DFT results

1. the reaction Ti(CH3)2Cp2* + H* → Ti(CH3)Cp2* + CH4* on Si-terminated TiSi(210) (axes b < c < a): RPBE//rev-vdW-DF2 activation barrier from reactants adsorbed at infinite separation 0.77 eV
2. WC (tungsten carbide) in #187, N at a vacancy trap on the W sublattice: DFT-r2SCAN (remark: not checked against measurements) log10 of the vacancy concentration per host atom required to trap 50% of the N at 100 °C -61.6, log10 of the vacancy concentration per host atom required to trap 50% of the N at 400 °C -34.7, log10 of the vacancy concentration per host atom required to trap 50% of the N at 800 °C -22.2
3. polar o-phase (Pca21) ZrO₂ (111) film with 6 layers of metal ions and vacuum on both sides, polar axis c, with 1 × (OH⁻ added on the positive face and H⁺ added on the negative face), doped with 1 Si for Zr per 46 Å² cell, dopants in the outermost cation layer at the polarization's positive face: r²SCAN+rVV10 (remark: not checked against measurements; sensitive to the arrangement of H; the k-mesh can miss a band edge) ionization potential of the positively poled surface 7.04 eV, ionization energy of the negative polar surface 6.31 eV, χ (P⁺ surface) 2.90 eV, Eea (negatively polarised face) 2.18 eV, computed band gap (counting any surface states) 4.1 eV
4. C-type Y₂O₃, N_O–N_O pair, charge +2, C2 symmetry, local vibrational mode: the only one, mainly a stretch of N-N: DFT-r2SCAN (remark: its lab check passed, but had no case like this) ¹⁴N → ¹⁵N isotope shift of the harmonic frequency with both defect N atoms substituted -48.6 cm^-1
5. reaction Hf(CpH)(NH2)CpCl* → Hf(CpH)(NH2)(Cp)* + Cl* on Hf/N-terminated HfN(100): r²SCAN+rVV10//rev-vdW-DF2 (remark: the same calculation in rev-vdW-DF2 missed its lab check) activation barrier relative to the adsorbed reactant 0.33 eV
6. inward diffusion of O at the Co/Si-terminated CoSi(100) surface, the most weakly bound atom of an adsorbed layer of 10.3 O atoms/nm² (8 per cell), with the others left on the surface, from its most stable site on the surface to that up to 2.15 Å deep: RPBE + harmonic transition-state theory on rescaled rev-vdW-DF2 geometries and vibrations (remark: not checked against measurements; metastable, as a structure with a displaced host atom lies lower; the highest saddle may be that of a move along the surface; the saddle leads to a state with another adatom moved) log₁₀ rate constant (s⁻¹) at 200 °C -2.2, log₁₀ rate constant (s⁻¹) at 300 °C 0.5, log₁₀ rate constant (s⁻¹) at 400 °C 2.4
7. interstitial H near the HfO₂/GaAs(001) interface, the GaAs being Ga-terminated, 0.1 Å into the amorphous HfO2 from interface 2, the lower cation-terminated (001) face of GaAs against HfO2, bonded to 1 O at charge +1, bonded to 1 Ga + 1 Hf at charge -1: HISS (remark: one site in one model; shallow levels aren't counted) lowest-energy charge state with the Fermi level at the GaAs valence band edge 1 e, thermodynamically stable charge state at EF = E_CBM in GaAs -1 e
8. Mn/W(110) (single adatom, 1.5% biaxial compression): r²SCAN+rVV10 d(ad–W), shortest, most stable site 2.60 Å, vertical adatom height in the most favourable adsorption site, referenced to the clean surface's outermost atom 2.06 Å, Bader partial charge at the energetically preferred site 0.32 e, absolute value of the Hirshfeld-projected spin moment on the adatom, most stable site 4.26 Bohr magnetons
9. oxygen-vacancy–hydrogen complex near the interface of SiO₂-capped polar GaN, 5.8 Å deep in a-SiO₂ on Ga-face GaN (0001), interface 1: HISS (remark: one site in one model; the passivant doesn't stay bonded at the defect; the defect moves or rebonds away from this site; not checked against measurements) binding energy of H in the p-type limit (EF at the GaN VBM, free-atom reference, positive if bound) 5.51 eV, H binding energy Eb (free-atom reference, positive if bound, EF at GaN midgap) 3.48 eV
10. N adatom on Rh(111) with 2.5 Me-amd per nm² preadsorbed, 1.57 nm² cell, Me-amd: N,N'-dimethylacetamidinate: optB88-vdW//rev-vdW-DF2 (remark: the same calculation in rev-vdW-DF2 missed its lab check on clean surfaces) formation energy referenced to gas-phase NH₃ and H₂ 0.33 eV
11. H₂O(ads) on Ir(111) at a preadsorbed hfac coverage of 1.9 nm⁻², 1.61 nm² cell, hfac: hexafluoroacetylacetonate: rev-vdW-DF2 (remark: this method missed its lab check on clean surfaces; the layer rearranges into a higher form than its reference, and a lower one may exist) adsorption energy (negative values indicate binding) -0.86 eV
12. NiSi (nickel silicide) in #62, freestanding 3 nm (010) film, 18 atomic layers thick, top surface covered by an ordered hydrogen overlayer at 3.5 atoms nm⁻²: RPBE on rescaled r²SCAN geometries DOS at EF per conductor atom 0.298 states/(eV atom)
13. hydroxylated (0001) surface of α-Al₂O₃ with a bridging OH density of 15.3 nm⁻², surface O atom (bonded to H and 2 Al, and to Al of the adsorbate; 0.1 Å above the adsorbate-free surface's top heavy atom) beside the adsorbed product of the step O-H* + O-AlBr2* → (O)2AlBr* + HBr (earlier: AlBr3 monomer binds at O-H and loses Br as HBr), adsorbate coverage of 0.73 per nm²: PBEsol ΔSCF on r²SCAN+rVV10 geometries (remark: its lab check passed, but had no case like this; the product may have lower forms) binding energy Eb of the oxygen 1s level with respect to the vacuum level of the surface without adsorbates (calibrated to one measured line) 536.99 eV, O 1s CLS relative to the substrate component 2.65 eV
14. monoclinic ZrO2 in P21/c, F on O's site next to La on Zr's site, charge +1, spin 1/2, on the O site with 3 Zr at a mean 2.09 Å, about C1 symmetry, nucleus: Zr with 7 O at 2.03 to 2.47 Å, 2.06 Å from the atom with the most spin: DFT-HSE06 (remark: a lower, rearranged state exists) CQ(⁹¹Zr) 29.2 MHz, electric field gradient asymmetry parameter 0.59, Voronoi spin population of the atom -0.016 electrons, site-projected net spin of s character (PAW sphere) -0.002 electrons, atomic p spin population ρp (PAW sphere) -0.001 electrons, Nd↑ − Nd↓ in the atom's PAW sphere -0.011 electrons
15. the reaction HCOOH* → HCO* + OH* on Ru(10-15) precovered with 1.8 (Cp) per nm², 1.69 nm² cell: harmonic transition-state theory on optB88-vdW//rev-vdW-DF2 (remark: the same calculation in rev-vdW-DF2 missed its lab check on clean surfaces' barriers) base-10 logarithm of the forward reaction rate constant in s⁻¹ at 200 °C 9.5, base-10 logarithm of the forward reaction rate constant in s⁻¹ at 300 °C 10.2, base-10 logarithm of the forward reaction rate constant in s⁻¹ at 400 °C 10.6, log10 of the backward rate constant in site⁻¹ s⁻¹ at 300 °C and unit coverages 0.5
16. a shorted capacitor of wurtzite Ga0.67Sc0.33N (0001) between Zr-ended ZrB2(0001) electrodes, 8 cation planes thick, ordered alloy with zigzag chains of the rarer cation, AlB2-type ZrB2 strained to fit the film, single domain: r²SCAN+rVV10 (remark: not checked against measurements; an interface reacted; carriers spilled into the film in r2SCAN+rVV10, so barriers and fields reflect a pinned band edge, not the interface) out-of-plane polarisation at the film centre normalised to the bulk value 106 %
17. interstitial O near the interface of amorphous HfO2 on monolayer MoS2, 0.1 Å into the monolayer MoS2 from interface 2, bonded to 3 Hf at charge +2, bonded to 3 Hf at charge -2: HISS (remark: one site in one model; a metastable level in HSE06; includes a wider rearrangement of the stack; the defect moves or rebonds away from this site; the same calculation in HSE06 missed its lab check) thermodynamic charge transition level ε(+2/+1) relative to the valence band maximum of monolayer MoS₂ 1.31 eV, thermodynamic charge transition level ε(+1/0) relative to the valence band maximum of monolayer MoS₂ 0.13 eV
18. gas-phase dissociative electron attachment e⁻ + BMe2(NC4H8) → BMe(NC4H8)⁻ + CH3, ligand: pyrrolidino: B2GP-PLYP-D3(BJ)//ωB97X-D3(BJ) (remark: not checked against measurements) thermochemical threshold at 0 K 4.48 eV
19. Pt diffusion along the coincidence interface of Cu(111) with Ti-terminated TiN(111), matched at 4:3 surface cells, rotated by 30°, TiN strained by -2.4% and -2.4%: DFT-r2SCAN (remark: this method missed its lab check; an idealized interface) ΔE_seg (reference: most stable solute site in bulk Cu, negative = segregation favored) -0.48 eV
20. CoSi₂ (cobalt silicide) in #225, Ag randomly substituted for Co, 5.8 defects per 100 lattice sites, i.e. 17% of the Co sublattice: DFT-PBEsol density 5.18 g/cm^3, ΔV/V0 vs. the defect-free crystal with equal site count (uncertainty ≥ 0.5 percentage points) 5.5 %
21. amorphous oxide of Ga and Zn in the atomic ratio 1:2, Ga atom (bonded to 4 O; 2.66 Å from the defect) at interstitial H (charge -1; as a hydroxyl; nearest metals Ga at 2.5 Å, Zn at 2.6 Å, Ga at 2.7 Å, Zn at 2.7 Å and Zn at 2.7 Å): HSE06 on r²SCAN geometries (remark: such values missed their lab check; a learned potential made the glass; metals trap two of the electrons, and in HSE06 such forms are almost never as stable as charge +1; the sign means little, as η is near 1) ⁷¹Ga quadrupolar coupling constant C_Q 13.8 MHz
22. amorphous In-Zn oxide (In:Zn = 1:2), O atom (neighbours Zn at 1.90 Å (which has 4 O), Zn at 1.94 Å (4 O), Zn at 1.98 Å (4 O), Zn at 1.98 Å (4 O)), defect-free, quenched sample 5, 1 eV broadening, energy scale calibrated to ZnO's measured peak: r²SCAN with a full core hole (remark: such values missed their lab check; a learned potential made the glass) oxygen K-edge photoabsorption onset (defined by σ reaching 0.25 Mb) 532.33 eV, O K-edge XAS intensity-weighted average energy (IWAE, 528–548 eV) 538.60 eV, O K-edge NEXAFS peak energy (sole peak) 536.9 eV
23. N,H-codoped tetragonal HfO₂ (P42/nmc) with anion-site fractions of 3.12% N and 3.12% H, fully relaxed Hf₃₂O₆₀N₂H₂ supercell: r²SCAN+rVV10 N effective coordination number 3.8, mean N bond length 2.120 Å
24. aqueous conversion of [Ge(C6H5O7)]⁻ (distorted trigonal pyramidal, singlet, ligand bound by 1 alcohol O and 2 carboxyl O, protonated at carboxyl O) to [Ge(C6H6O7)(OH)]⁻ (trigonal pyramidal, singlet, ligand bound by 1 alcohol O and 1 carboxyl O, protonated at carboxyl O ×2), balanced by liquid water; ligand, in any protonation state: citrate: LC-ωPBE-D3(BJ)/SMD//B3LYP-D4 with no outer waters (remark: not checked against measurements) standard Gibbs free energy change at 25 °C 25.2 kJ mol⁻¹